DFT results

formula; symmetry; system; functional; remark; substitution energy [eV]
Ga3PdCa3Ge2; P31m, #157; Sn atom occupying a Ge lattice site (Sn_Ge), substitution level 1/6; MACE-MPA-0 (machine-learned potential); -; 0.3
ordered Si0.5Ge0.25Sn0.25; Ama2, #40; P atom occupying a Ge lattice site (P_Ge), substitution level 1/8; r²SCAN; -; 0.4
BaLi2SiSSe3; Cm, #8; Cl atom occupying a Se lattice site (Cl_Se) (site 1 of 2), substitution level 1/12; WC; doubtful: it includes the strain energy of another functional's geometry; 0.5
WNb2Hf2C5; R3m, #160; Ge atom occupying a C lattice site (Ge_C) (next to 6 Hf), substitution level 1/20; MS1; doubtful: it includes the strain energy of another functional's geometry; 3.8
FeSc2Si2; C2/m, #12; Pb atom occupying a Si lattice site (Pb_Si) (3-fold site), substitution level 1/12; GGA-PBEsol; -; 2.8
SrMgIn3; I-4m2; Pb substituting for In (5-fold site), 1 in 15; SCAN+rVV10; doubtful: it includes the strain energy of another functional's geometry; 0.2
ordered PtS0.4Se1.2Te0.4; P1, #1; Bi atom occupying a Te lattice site (Bi_Te) (site 1 of 2), substitution level 1/4; r2SCAN+D3(BJ); -; 0.2
IrZr3Hf3Sb2; P31m, #157; Mn atom occupying a Zr lattice site (Mn_Zr), substitution level 1/9; r²SCAN; -; 1.6
Ta2GaC MAX phase; P63/mmc; Ge substituting for Ga, 1 in 8; GGA-PBEsol; doubtful; 0.2
Ti2C; I41/amd, #141; Mg atom occupying a Ti lattice site (Mg_Ti), substitution level 1/16; HSE; -; 2.3
Al4Ag; C2/m, #12; Ge atom occupying an Al lattice site (Ge_Al), substitution level 1/24; MS0; doubtful: it includes the strain energy of another functional's geometry; 0.3
Hf3S2Te4; P3m1, #156; As atom occupying a Te lattice site (As_Te) (site 1 of 4), substitution level 1/16; r2SCAN+SOC; doubtful: it includes the strain energy of another functional's geometry; 0.6
A15 Nb3Ge; Pm-3n; Ni substituting for Nb, 1 in 24; r²SCAN; -; 0.1
Cr4V3; R-3, #148; Sn atom occupying a vanadium lattice site (Sn_V), substitution level 1/12; GGA-PBEsol; -; 1.4
BiSrO3; C2/c, #15; As atom occupying a Bi lattice site (As_Bi) (site 2 of 2), substitution level 1/8; SevenNet-l3i5 (machine-learned potential); -; -0.9
GaN; -; Ni atom occupying a Ga lattice site (Ni_Ga), substitution level 1/18; SevenNet-l3i5 (machine-learned potential); -; 3.4